Simulation summary

Task: estimate the DFT-LDA result for Fe substituting for Ga (next to 4 N) in Ga2AlN2P (P3m1) (1 in 8) (remark: doubtful: it includes the strain energy of another functional's geometry).
Answer: energy of substitution 1.51 eV

Q: What does rVV10 give for vanadium replacing Ti in SnTiO₃ (No. 2) (1 in 6) (remark: doubtful: it relaxed to a cell whose proportions differ from the given one's by over 8%)?
A: The energy of substitution is 2.34 eV.

Task: estimate the BEEF-vdW result for Sb replacing Cr (Sb_Cr) (site 1 of 2) in Cr₃C₂ (No. 63) (1 in 18) (remark: doubtful: it includes the strain energy of another functional's geometry).
Answer: energy of substitution 6.07 eV

Q: What does SCAN+rVV10 give for Sn replacing In (Sn_In) in YScInN₃ (No. 59) (1 in 8) (remark: doubtful: it includes the strain energy of another functional's geometry)?
A: The energy of substitution is 1.32 eV.

Q: What does TM give for Se replacing P (Se_P) in InAl₄PAs₄ (No. 8) (1 in 5) (remark: doubtful: it includes the strain energy of another functional's geometry)?
A: The energy of substitution is 0.53 eV.

Q: What does DFT (PBEsol) give for Ga replacing Si (Ga_Si) in WMn₂Si (No. 123) (1 in 8)?
A: The energy of substitution is 0.95 eV.

Q: What does r2SCAN meta-GGA give for Pt replacing Ni (Pt_Ni) in FeNiAs (No. 189) (1 in 9) (remark: not the ground state; doubtful)?
A: The energy of substitution is 0.21 eV.

Q: What does PET-MAD-S 1.6 (machine-learned potential) give for Mg replacing Ti (Mg_Ti) in B11 TiAu (1 in 16)?
A: The energy of substitution is 0.78 eV.